[PBEsol] YMn2Si2 [I4/mmm, #139]: calculated electronic band gap = 0.0 eV
[HSE06] ZnTe [P6422, #181], S_Te, 1 out of 12: calculated maximum bandgap in the neighbourhood of the Fermi energy = 1.372 eV, calculated highest occupied to lowest unoccupied eigenvalue gap = 1.372 eV [experiment: undoped ZnTe (phase not stated): band gap 2.25 eV (direct, mainly room-temperature values)]